First-principles data

1. tetragonal TiNbGe (P4/nmm): HSEsol calculated band gap 0.00 eV
2. trigonal RuSF (P3m1): HSE06 (remark: doubtful) calculated band gap 0.27 eV